Simulation summary

reaction IrCp(CO)2* → Ir(CO)2* + (Cp)* on Ir(111) precovered with 5.6 CO per nm², A = 1.61 nm² by harmonic transition-state theory on optB88-vdW//rev-vdW-DF2 (remark: the same calculation in rev-vdW-DF2 missed its lab check on clean surfaces' barriers; may be too fast, as any rise to the separated fragments isn't counted) => log10 of the reaction probability per collision from the gas (300 °C, if the layer doesn't block it) 0.0
HI* dissociation into H* and I* on Br-covered Mo(110) (6.2 Br atoms nm⁻²), A = 1.12 nm² by harmonic transition-state theory on rev-vdW-DF2 (remark: this method missed its lab check on clean surfaces' barriers; any barrier to entering the layer is left out; the saddle is mainly another motion than the bond's breaking) => log10 of the reaction probability per collision from the gas (300 °C, if the layer doesn't block it) 0.0
the reaction RhCl(CO)2* → Rh(CO)2* + Cl* on Rh(211) precovered with 3.7 Si per nm², 1.07 nm² cell by harmonic transition-state theory on r²SCAN+rVV10//rev-vdW-DF2 (remark: the same calculation in rev-vdW-DF2 missed its lab check on clean surfaces' barriers; no saddle, as the path falls straight to the products; the slab's lower magnetic state isn't used; may be too fast, as any rise to the separated fragments isn't counted) => log10 of the reaction probability per collision from the gas (300 °C) 0.0
reaction Ru(Me-amd)2(CO)2* → Ru(Me-amd)2(CO)* + CO* on Ru(10-15) precovered with 5.9 Si per nm², 1.69 nm² cell, Me-amd: N,N'-dimethylacetamidinate by harmonic transition-state theory on rev-vdW-DF2 (remark: this method missed its lab check on clean surfaces' barriers; no saddle, as the path falls straight to the products; may be too fast, as any rise to the separated fragments isn't counted) => log10 of the reaction probability per collision from the gas (300 °C) 0.0
Si3H8* → SiH3SiH2SiH2* + H* on the Si-terminated TaSi2(10-12) surface with 3.9 N(CH3)2/nm² preadsorbed, A = 1.53 nm² by harmonic transition-state theory on RPBE//rev-vdW-DF2 (remark: the surface itself rearranges; the layer rearranges into a higher form than its reference, and a lower one may exist; any barrier to entering the layer is left out) => log10 of the reaction probability per collision from the gas (300 °C, if the layer doesn't block it) -27.2
reaction Ti(N(CH3)2)2Cl2* → Ti(CH3NCH2)(N(CH3)2)Cl2* + H* on Si-terminated C54-TiSi2(111) precovered with 13.9 H per nm², A = 1.36 nm² by harmonic transition-state theory on RPBE//rev-vdW-DF2 (remark: the surface itself rearranges; may include a further rebuilding of the surface; may be too fast, as any rise to the separated fragments isn't counted) => log10 of the reaction probability per collision from the gas (300 °C, if the layer doesn't block it) -22.1
elementary step Al(CH3)3* → Al(CH3)2* + CH3* over the Al termination of Al3Ta(110) in the presence of preadsorbed bromine (7.2 atoms/nm²), A = 1.4 nm² by harmonic transition-state theory on RPBE//rev-vdW-DF2 (remark: the layer has a lower arrangement that the search missed; the surface itself rearranges; counts from the reactant's rearranged layer; may include a further rebuilding of the surface; any barrier to entering the layer is left out) => log10 of the reaction probability per collision from the gas (300 °C, if the layer doesn't block it) -14.3
bond scission in AlH(CH3)2* to give AlH(CH3)* and CH3* on the RhAl(110) slab terminated by Al and Rh and precovered with rhodium at 15.8 atoms/nm², A = 1.01 nm² by harmonic transition-state theory on RPBE//rev-vdW-DF2 (remark: the barrier may be far too high, as the top wasn't joined to the reactant; no saddle, as the path falls straight to the products) => log10 of the reaction probability per collision from the gas (300 °C) 0.0
reaction CoCp(CO)2* → Co(CO)2* + (Cp)* on Co/Si-terminated CoSi(100) precovered with 14.1 Si per nm², A = 1.56 nm² by harmonic transition-state theory on RPBE//rev-vdW-DF2 (remark: the barrier may be too high, as the path starts above the reactants' lowest state; the surface itself rearranges; DFT didn't follow the whole path; may be too fast, as any rise to the separated fragments isn't counted) => log10 of the reaction probability per collision from the gas (300 °C) -10.4
reaction SiH3N(CH3)2* → N(CH3)2* + SiH3* on Ru/Si-terminated CsCl-type RuSi(110) precovered with 12.3 F per nm², A = 0.97 nm² by harmonic transition-state theory on rev-vdW-DF2 (remark: this method missed its lab check on clean surfaces' barriers; the layer has a lower arrangement that the search missed; the surface itself rearranges; counts from the reactant's rearranged layer; the top may be too high, as its layer is in a higher form than the reactant's; may include a further rebuilding of the surface; only an estimate, as no saddle converged; may be too fast, as any rise to the separated fragments isn't counted) => log10 of the reaction probability per collision from the gas (300 °C, if the layer doesn't block it) -48.0
SiH2Cl2* dissociation into SiHCl2* and H* on the Si-terminated (112) surface of tetragonal WSi2 with 8.0 preadsorbed Cl atoms per nm², A = 1.24 nm² by harmonic transition-state theory on RPBE//rev-vdW-DF2 (remark: the layer has a lower arrangement that the search missed; the surface itself rearranges; counts from the reactant's rearranged layer; the top may be too high, as its layer is in a higher form than the reactant's; may include a further rebuilding of the surface) => log10 of the reaction probability per collision from the gas (300 °C, if the layer doesn't block it) -32.5
the reaction ScCp3* → ScCp2* + (Cp)* on Al/Sc-terminated Al3Sc(111) precovered with 2.5 (Cp) per nm², 2.03 nm² cell by harmonic transition-state theory on optB88-vdW//rev-vdW-DF2 (remark: the same calculation in rev-vdW-DF2 missed its lab check on clean surfaces' barriers; any barrier to entering the layer is left out; only an estimate, as no saddle converged; may be too fast, as any rise to the separated fragments isn't counted) => log10 of the reaction probability per collision from the gas (300 °C, if the layer doesn't block it) -1.1
Si3H8(a) → SiH3SiHSiH3(a) + H(a) on Si-terminated NbSi2(10-12) predosed to a coverage of 5.2 I atoms/nm², A = 1.53 nm² by harmonic transition-state theory on rev-vdW-DF2 (remark: this method missed its lab check on clean surfaces' barriers; the layer rearranges into a higher form than its reference, and a lower one may exist; any barrier to entering the layer is left out) => log10 of the reaction probability per collision from the gas (300 °C, if the layer doesn't block it) -4.0
the reaction Pt(CH3)2(CO)2* → Pt(CH3)2(CO)* + CO* on Si-terminated PtSi(011) (axes b < a < c) precovered with 5.7 I per nm², 1.58 nm² cell by harmonic transition-state theory on optB88-vdW//rev-vdW-DF2 (remark: the same calculation in rev-vdW-DF2 missed its lab check on clean surfaces' barriers; the barrier may be too high, as the path starts above the reactants' lowest state; no saddle was found on the path; may be too fast, as any rise to the separated fragments isn't counted) => log10 of the reaction probability per collision from the gas (300 °C, if the layer doesn't block it) -5.8
reaction Cu(hfac)(vtms)* → Cu(CF3C(O)CC(CF3)O)(vtms)* + H* on Al-terminated θ-CuAl2(001) precovered with 5.5 C2H5 per nm², 1.83 nm² cell, hfac: hexafluoroacetylacetonate, vtms: vinyltrimethylsilane, SiC5H12 by harmonic transition-state theory on optB88-vdW//rev-vdW-DF2 (remark: the same calculation in rev-vdW-DF2 missed its lab check on clean surfaces' barriers; the surface itself rearranges; the layer rearranges into a higher form than its reference, and a lower one may exist; any barrier to entering the layer is left out; may be too fast, as any rise to the separated fragments isn't counted) => log10 of the reaction probability per collision from the gas (300 °C, if the layer doesn't block it) -24.4
the reaction Ni(tmeda)Cl2* → NiCl2* + tmeda* on Ni/Si-terminated NiSi(111) precovered with 3.9 I per nm², 1.54 nm² cell, tmeda: tetramethylethylenediamine by harmonic transition-state theory on rev-vdW-DF2 (remark: this method missed its lab check on clean surfaces' barriers; the path may rise further; any barrier to entering the layer is left out; only an estimate, as no saddle converged; may be too fast, as any rise to the separated fragments isn't counted) => log10 of the reaction probability per collision from the gas (300 °C, if the layer doesn't block it) 0.0